Calculations on a short-circuited W(110)/HfO2(001)/W(110) capacitor with a polar Pca2_1 film (8 cation planes thick, bcc W strained to fit the film, abrupt single-domain model, polarization counted from cubic fluorite, with 1/2 N added for each outermost cation at its top interface) with r2SCAN+rVV10 (remark: not checked against measurements) yield a polarisation-induced change in mean electron barrier Δφ_n (both interfaces, up state minus down state) of -0.28 eV, a ΔE (P_up state minus P_down state) of 0.04 J m-2 and a top electrode (TE) bias at which neither polarisation direction is energetically favoured (first-order approximation) of -0.03 V. Calculations on the Σ13 (001) twist grain boundary in fcc Ir with PBEsol + SOC + Landauer transport (remark: the same calculation in r2SCAN missed its lab check) yield a RA of 0.635 fΩ m², a mean probability of electron backscattering at the interface of 55.0 % and an areal Landauer conductance of 0.8664 ×10¹⁵ S/m².